DFT results

With r²SCAN+rVV10, we obtain for Ru2VGa in Fm-3m a K_0 of 268 GPa. With DFT-HSE06, we obtain for BaSi5PN9 in Cm a theoretical electronic band gap of 5.25 eV. With DFT-r2SCAN, we obtain for Sc4Te5 in I4/m a magnetic moment per atom of 0.00 Bohr magnetons per atom. Calculations on Na3H5Se4O16 in P-1 with a fit to the RPA's screening (on r²SCAN's bands) yield a range-separation parameter μ of 1.35 Å⁻¹. With DFT-r2SCAN, we obtain for the (213) Nb2Re surface in I4/mmm a vacuum work function of 3.84 eV. Calculations on Ca4Ni3O10 in C2/m with DFT-HSE06 yield a theoretical minimum direct energy gap of 2.72 eV. Calculations on BiBO3 in P213 with DFT-r2SCAN yield a theoretical electronic band gap of 4.65 eV. With DFT-HSE06, we obtain for Bi3SbO8 in P-1 a theoretical electronic band gap of 2.85 eV. With r²SCAN+rVV10, we obtain for Cs6Tl2YTe4F23 in P2/m an E_f of -2.63 eV per atom. With DFT-r2SCAN, we obtain for interstitial He in AlTaO4 in Pbcn a He binding energy (one added atom) of -1.85 eV, an effective volume of one added helium atom of 3.2 Å3 and a ΔM_tot of the cell on adding one He atom of 0.00 μB. Calculations on the (010) Co3SiN4 surface in Pmn2_1 with DFT-r2SCAN yield a γ_surf of 1.37 J m⁻². Calculations on Nb14S5 in Pnma with DFT-r2SCAN yield a magnetic moment per atom of 0.00 Bohr magnetons per atom. Calculations on YHf2NbC2N2 in R-3m with DFT-r2SCAN yield a surface energy weighted by Wulff facet area fractions of 1.54 J m⁻², an area fraction of the dominant facet family in the Wulff shape of 100 %, a flatness of the equilibrium crystal habit of 1, an elongation of the Wulff shape of 1, an ECS sphericity of 0.81 and a formation energy at a particle size of 5 nm of -1.269 eV per atom. With DFT-r2SCAN, we obtain for CuTe in P-3m1 a K_0 of 24 GPa. With DFT-r2SCAN, we obtain for Bi2MgTiO6 in R3 an E_f of -2.25 eV per atom. With r²SCAN+rVV10, we obtain for Zr2VW2ReO16 in P-1 an average volume per atom of 12.7 Å³ per atom. Calculations on the (100) Pb2Ti3O8 surface in C2/m with the study of adsorption in HSE06 (starting from r²SCAN+rVV10's structures) yield an E_ads of CO (HSE06) of -0.06 eV. With DFT-r2SCAN, we obtain for CsRbGaAlSe4 in C2 a mass density of 3.90 g/cm³, a formation energy with respect to competing phases of 17 meV/atom and a cohesive energy (E_coh) of 3.50 eV per atom. Calculations on SiTe2 in R3 with HISS yield a theoretical HISS band gap of 2.22 eV and a theoretical difference between the lowest direct and fundamental band gaps (E_dir − E_g) in HISS of 0.21 eV. Calculations on Mn3Pd5CuPb in P4/mmm with DFT-r2SCAN yield an E_f of -0.39 eV per atom. Calculations on Sr8CoMn7Se8O48 in P312 with r²SCAN+U (remark: the magnetic order is undecided) yield a maximum magnetic moment on an individual atom of 2.58 μB, a J_s of 0.05 T and an energy advantage of parallel spin alignment over the best alternative arrangement of -1 meV per magnetic atom. Calculations on GeSCl2 in Pna2_1 with DFT-HSE06 yield a magnetic moment per atom of 0.00 Bohr magnetons per atom. With DFT-r2SCAN, we obtain for HgW2SeS3 in P2/m a theoretical electronic band gap of 0.54 eV. Calculations on Sr3As2S6 in R3c with r²SCAN, over all directions yield a conduction-band effective mass of 1.74 mₑ. Calculations on Ti4SiBi2 in I4/mcm with DFT-r2SCAN yield an average volume per atom of 19.5 Å³ per atom. Calculations on Sr3Zr4N7 in P2_1/m with DFT-r2SCAN yield a mass density of 6.04 g/cm³, a formation energy with respect to competing phases of 19 meV/atom, a cohesive energy (E_coh) of 6.01 eV per atom and a Fermi-level density of states of 0.14 per eV per atom. With DFT-r2SCAN, we obtain for the (001) surface of MgAlGe in Pnma a vacuum work function of 3.73 eV. Calculations on Cu16Be16H in I4/mmm (no spin) with DFT-r2SCAN yield a mass density of 6.23 g/cm³, a cohesive energy (E_coh) of 3.88 eV per atom and a Fermi-level density of states of 0.229 per eV per atom. With DFT-r2SCAN, we obtain for Zn28PdO30 in P3 a G of 39 GPa and an elastic modulus of 107 GPa. Calculations on Ca8Cd2As2S7 in R-3m with r²SCAN+rVV10 yield a K_0 of 61 GPa. Calculations on the (11-21) beta-Nb2N surface with DFT-r2SCAN yield a γ_surf of 2.36 J m⁻². With DFT-r2SCAN, we obtain for Pb2PoO6 in P-31m a K_0 of 145 GPa.